When Pt incorporated on the Si sublattice (Pt(Si)) in wurtz-stannite Cu₂MgSiSe₄ (1 in every 4 substituted) is calculated with HSE06, the calculated maximum bandgap in the neighbourhood of the Fermi energy is 0.963 eV and the calculated energy gap between occupied and unoccupied states is 0.607 eV. We ran r2SCAN+rVV10+SOC on Ag incorporated on the Pt sublattice (Ag(Pt)) in CuPdPt₂Sc₄ (R-3m) (1 in every 8 substituted) (remark: doubtful: it includes the strain energy of another functional's geometry) and found that its energy of substitution is 2.18 eV. We ran PBEsol on the (100) surface of NbNiAl2 (I-4m2) (5.7 Å film) and found that its surface energy is 2.09 J m-2. We ran r2SCAN+D3(BJ)-ATM on Ti₃MgC (Pm-3m) and found that its DOS near EF (about ±0.4 eV) is 0.571 states/eV per atom. We ran r2SCAN on As incorporated on the S sublattice (As(S)) (next to 1 Ag, 2 Cr and 1 Ti) in TiCrAgS₄ (I2₁2₁2₁) (1 in every 16 substituted) and found that its energy of substitution is 2.16 eV. When Au₃Ba₆SbAs₂ (Immm) is calculated with LDA (remark: doubtful: it includes the strain energy of another functional's geometry), the heat of formation is -0.92 eV per atom. We ran HSE12 on the (0001) face of Mn₂MgF₆ (R-3) (5.1 Å slab) and found that its net magnetization is 1.11 μB per atom. When a neutral Zr vacancy (site 1 of 3) in Zr2S3 (R-3) (40-atom cell, Zr-rich) is calculated with r2SCAN+SOC (remark: doubtful: it includes the strain energy of another functional's geometry), the energy of formation is 2.16 eV.